Computed values

Hf7TiO16 (space group #1) by the study of doping limits (r2SCAN, against HSE06's band edges) -> n-type doping limit below the conduction band minimum 0.04 eV
TaZn2Al (space group #123), (111) surface by r2SCAN -> surface energy 1.89 J m⁻²